Rh₈Ti in I4/mmm, tetragonal
functional: r²SCAN
spin polarisation of the current, negative for the minority spin: 0.00 %
lowest plasma frequency of any direction: 4.32 eV
highest plasma frequency of any direction: 5.37 eV
resistivity times mean free path: 8.7 10⁻¹⁶ Ω m²
resistivity times mean free path, along the best axis: 6.9 10⁻¹⁶ Ω m²
resistivity times mean free path, along the worst axis: 10.0 10⁻¹⁶ Ω m²

LiNiMnO4 in Imma, (110) surface
functional: r²SCAN
surface energy: 1.2 J/m2

IrTiHf (100) in Imma, orthorhombic
functional: r²SCAN
surface energy: 2.4 J/m2

TiBe in Pm-3m
functional: r2SCAN+rVV10
net magnetic moment: 0.0 μB/atom